Calculated properties

monoclinic Ge₂H₁₂B₂N₂ (space group P2₁/c); evGW0@PBEsol; calculated smallest direct gap 6.440 eV
tetragonal PtPdPb₄ (space group P4/mmm); SCAN (remark: doubtful: it includes the strain energy of another functional's geometry); formation energy -0.2 eV/atom
21H-SiC, ε_biax = +1% in the (0001) plane; Vashishta (force field); energy relative to the unstrained cell 2.835 meV/atom; mean in-plane stress, positive in tension 4.320 GPa
tetragonal Ag₂CuAl₂ (space group I4/mmm); GGA-PBEsol; lowest optical phonon at the zone centre (negative if imaginary) 90.32 cm⁻¹
Hf2Pt3Cu3 (space group Pmmm); r2SCAN meta-GGA; longest distance from Pt to its first shell of neighbours 2.822 Å
La3YSc2O6 (space group C2/m), -1% uniaxial strain along [001]; PET-OMAD-S (machine-learned potential); volume 20 Å³/atom
Ca4Cd2As2BiSb (space group Cm); GGA-PBEsol; electron effective mass 0.09 m_e
tetragonal Hf₂MoCo₆Al₃ (space group P4/mmm), ε_biax = +1.2% in the (001) plane; PBEsol+DMFT; largest lasting moment of a d shell in the paramagnet 0.700 μB; largest instantaneous moment of a d shell 1.810 μB; mass enhancement of the quasiparticles 1.773